Calculated properties

compound, symmetry, method, V/N [Å^3/atom]
In₆N₂P₃As, P3m1, WC, 22.3